First-principles data

Task: estimate the PBEsol result for Al₅N₃PAs (No. 20) (remark: doubtful: the gap is so narrow that the bands may be crossed or inverted).
Answer: theoretical E_g 0.02 eV

Q: What does r2SCAN give for Cd₃HgSeTe₃ (No. 156)?
A: The minimum optical phonon frequency ω_min at the Γ point (imaginary modes negative) is 18.31 1/cm.

Q: What does MACE-MPA-0 (machine-learned potential) give for LiNa2AgO2 (I4/mmm)?
A: The average volume per atom is 15.6 Å3/atom.

Task: estimate the PET-OMat-S (machine-learned potential) result for Eu2CuAu3Sn4 (C222) (remark: without LO-TO splitting).
Answer: top zone-centre optical mode 188 1/cm